{"compound": "CuMgO2", "space_group": "Cm, monoclinic", "method": "rev-vdW-DF2", "formation energy [eV per atom]": -1.60}